Calculated properties

formula  space group  theory  bulk modulus B0 [GPa]
CsCl-type AlOs  -  r2SCAN  257
AlTa₅B₂  I4/mcm, #140  r2SCAN  229
CuPtHf₂  P2₁/m, #11  r2SCAN  163
Fe₂Ag₂Sr₃O₅Se₂  I4/mmm, #139  r2SCAN  92
Zr₇S₁₂  P1̄, #2  r2SCAN  57
Rh₄Y₃P₄  Immm, #71  r2SCAN  160
GaCuNiLa  R3m, #160  r2SCAN  86
Cu2MgO4  R3m  r2SCAN  170
Fe2Pd3Pt3  Pmmm  r2SCAN  217
Ga₄Rh₂Mn  P4/mmm, #123  r2SCAN  144
In₂Zn₅S₈  I4̄m2, #119  r2SCAN  59
PdMoTiHf  P4mm, #99  r2SCAN  167
PdIrRhNi  P4mm, #99  r2SCAN  244
PbBaTeO₆  P312, #149  r2SCAN  84
C3H12Li2N6O7S  C2/c  r2SCAN+rVV10  28
Pt₆CoFe  P4/mmm, #123  r2SCAN  247
Mg6In2Al  P-62m  r2SCAN  48
CoTi₂Zr  Cmcm, #63  r2SCAN  126
C₄H₈K₂N₄NiO₁₀  P2₁/c, #14  r2SCAN+U+rVV10  29
ZrYSbO₆  P3̄1c, #163  r2SCAN  153
La₂₁Mn₈C₁₂Bi₇  Fm3̄m, #225  r2SCAN  55
K₂PbNi(NO₂)₆ (potassium lead hexanitronickelate(II))  Fm3̄, #202  r2SCAN+U  38
Pt₃Zr₃As₄  I4̄3d, #220  r2SCAN  153
BaBeSiO4  Cm  r2SCAN  96